formula & system & functional & remark & result \\
\hline
clean W(110) surface & reaction C4H11Si* → C4H9* + H2Si* at a full inhibitor layer of butylsilane (bound by SiH3(nBu) → SiC4H11* + ½ H2; 4.7 per nm²), A = 1.48 nm² per cell & transition-state theory on rev-vdW-DF2//r2SCAN+rVV10 & r2SCAN+rVV10 missed its lab check on layers' densities and losses; a higher saddle may lie on the way; with estimated vibrations & forward activation energy from the Arrhenius equation at 250 °C 2.01 eV; 250 °C rate constant in the forward direction, as log10(k/s⁻¹) -6.0; log10 of the forward rate per site in s⁻¹ at 250 °C, ignoring the reverse reaction -6.0 \\
amorphous HfO2 with 6.7 OH per nm² & reaction OctPO3H2* → OctPO3H2 at a full inhibitor layer of octylphosphonic acid (bound by OctPO3H2 + OH* → PC8H17O3* + H* + H2O; 5.0 per nm²), 1.19 nm² cell & transition-state theory on optB88-vdW//r2SCAN+rVV10 & r2SCAN+rVV10 missed its lab check on layers' densities and losses; from a constrained structure, not a true saddle; one patch of a glass that a learned potential made; with estimated vibrations & forward activation energy from the Arrhenius equation at 250 °C 0.33 eV; 250 °C rate constant in the forward direction, as log10(k/s⁻¹) 10.3 \\